[HSE06 hybrid DFT] RuCoNi in I4mm, no. 107: density of states within about 0.2 eV of the Fermi level = 0.382 states/eV per atom, spin polarisation near the Fermi level = -22.79 %, largest spin moment on one atom = 2.137 μB
[DFT (PBEsol)] Ca2MnTaO6 in P21/m, neutral Ta vacancy, 40-atom cell, from the pure elements: defect formation energy = 7.95 eV
[r2SCAN+D3(BJ)] ordered W0.5Mo0.5S0.5Se1.5 in P21/m, no. 11, nanosheet, layer count 2: cleavage energy = 0.47 J/m2
[r2SCAN meta-GGA] InCr3VTe8 in R3m, no. 160, Va(Te)^{×} (next to 3 Cr), 26-atom simulation cell: mean outward shift of the defect site's first shell of neighbours = 0.130 Å, largest shift of a host atom = 0.132 Å
[r2SCAN meta-GGA] TaNi2Zn in P4/mmm, no. 123: density of states within about 0.4 eV of the Fermi level = 0.583 states/eV per atom, shear modulus (Hill average) = 77.31 GPa, Young's modulus (Hill average) = 204.5 GPa, Poisson's ratio (Hill average) = 0.323, longitudinal speed of sound in a polycrystal = 5.006 km/s, transverse speed of sound in a polycrystal = 2.561 km/s
[DFT (PBEsol)] Li2SrGeS4 in I-42m: lattice constant a = 6.524 Å, lattice constant c = 7.671 Å, density = 3.075 g/cm³, mean distance to the nearest neighbour = 2.381 Å, shortest distance between two atoms = 2.219 Å; vs experiment: a = 6.542, c = 7.751 Å (tetragonal), density 3.027 g/cm³ (tetragonal, X-ray density)
[PBEsol+D3(BJ)] Cu2HgSnS4 in I-42m, Pb substituting for Hg, 1 in 4: computed gap between filled and empty levels = 0.000 eV
[vdW-DF] In2Al in Fddd, no. 70 (remark: doubtful: it includes the strain energy of another functional's geometry): energy of formation = 0.14 eV/atom
[HSE06 hybrid DFT] hawleyite (cadmium sulphide): longitudinal speed of sound in a polycrystal = 4.239 km/s, transverse speed of sound in a polycrystal = 2.000 km/s, elastic Debye temperature = 227.7 K; vs experiment: CdS (P63mc): longitudinal speed of sound 4.5 km/s (300 K), transverse speed of sound 1.79 km/s; CdS (hexagonal, P63mc): Debye temperature 215 K
[DFT (PBEsol)] Mg2CeSi2 in P4/mmm, no. 123 (remark: doubtful: the average over energy may be far from the value at the Fermi level itself, and can even change the other way): density of states within about 0.4 eV of the Fermi level = 1.815 states/eV per atom
[HSE06 hybrid DFT] BaAuSbTe3 (010) in P21/m, no. 11, film thickness 6.7 Å: computed smallest direct gap = 1.186 eV
[r2SCAN meta-GGA] NiRhCo8Pt in Cm, no. 8: volume = 11.6 Å³/atom
[HSEsol] RbO4I in I41/a, (001) surface, 6.5 Å film: ionization energy = 8.95 eV
[HSE06 hybrid DFT] CoFe3PtNi3 in Cm: computed band gap = 0.00 eV
[HSE06 hybrid DFT] ordered Hf0.5Ti1.5NbN3 in P4/mmm, no. 123, Zr(Hf), substitution level 1/4: density of states within about 0.4 eV of the Fermi level = 0.335 states/eV per atom
[rVV10] TaMoSe3Te in Cm, no. 8, nanosheet, 1-layer slab: ionization energy = 5.29 eV